formula & space group & theory & result \\
\hline
HfNiRu2B & P4/mmm & r2SCAN & on-site magnetic moment m_Hf -0.07 μ_B; on-site magnetic moment m_Ni 0.38 μ_B; on-site magnetic moment m_Ru 0.31 μ_B \\
La2NiIrO6 & P21/c & r2SCAN+U & on-site magnetic moment m_Ni 1.66 μ_B; on-site magnetic moment m_Ir -0.41 μ_B \\
Na3In3RhO8 & R-3m & r2SCAN & on-site magnetic moment m_Rh 0.59 μ_B \\
TlBe2WF8 & R-3 & r2SCAN+U & on-site magnetic moment m_W 1.54 μ_B \\
Cu2AuBr8 & C2/m & r2SCAN+U+rVV10 & on-site magnetic moment m_Cu 0.27 μ_B \\
Ta6CrFe5 & Cmmm & r2SCAN & on-site magnetic moment m_Cr -0.12 μ_B \\
Na3Zn4F12 & Im-3 & r2SCAN & on-site magnetic moment m_Zn 0.09 μ_B; on-site magnetic moment m_F 0.05 μ_B \\
PuRhH5 & Immm & r2SCAN & on-site magnetic moment m_Pu 4.52 μ_B; on-site magnetic moment m_Rh 0.03 μ_B \\